Calculated properties

YOI/BiTeI heterobilayer by r²SCAN+rVV10 -> E_b 10.1 meV/Å^2, interlayer distance 3.80 Å, potential step due to the interface dipole -0.0396 eV
PtS2/HgI2 heterobilayer by r²SCAN+rVV10 -> E_b 10.2 meV/Å^2, interlayer distance 3.53 Å, potential step due to the interface dipole 0.0478 eV
HgI2 on HfNCl by r²SCAN+rVV10 -> E_b 9.26 meV/Å^2, interlayer distance 3.51 Å, potential step due to the interface dipole 0.0515 eV
SnS/PbI2 heterobilayer by r²SCAN+rVV10 -> E_b 12.2 meV/Å^2, interlayer distance 3.56 Å, potential step due to the interface dipole 0.0712 eV
MoSeS/PtSe2 heterobilayer by r²SCAN+rVV10 -> E_b 16.1 meV/Å^2, interlayer distance 3.40 Å, potential step due to the interface dipole 0.0355 eV
CdBr2/PtTeS heterobilayer by r²SCAN+rVV10 -> E_b 11.8 meV/Å^2, interlayer distance 3.39 Å, potential step due to the interface dipole -0.140 eV
MgBr2/MoTe2 heterobilayer by r²SCAN+rVV10 -> E_b 11.8 meV/Å^2, interlayer distance 3.73 Å, potential step due to the interface dipole -0.110 eV
SnSe2/HgI2 heterobilayer by r²SCAN+rVV10 -> E_b 9.38 meV/Å^2, interlayer distance 3.62 Å, potential step due to the interface dipole 0.0170 eV
MoTeS/MoSe2 heterobilayer by r²SCAN+rVV10 -> E_b 17.6 meV/Å^2, interlayer distance 3.42 Å, potential step due to the interface dipole 0.0907 eV
MgPSe3/MoSTe heterobilayer by r²SCAN+rVV10 -> E_b 14.6 meV/Å^2, interlayer distance 3.78 Å, potential step due to the interface dipole -0.0367 eV
MgAl2Se4/MoSeS heterobilayer by r²SCAN+rVV10 -> E_b 14.3 meV/Å^2, interlayer distance 3.41 Å, potential step due to the interface dipole -0.124 eV
MgAl2Se4/MoSi2N4 heterobilayer by r²SCAN+rVV10 -> E_b 15.6 meV/Å^2, interlayer distance 3.37 Å, potential step due to the interface dipole 0.0762 eV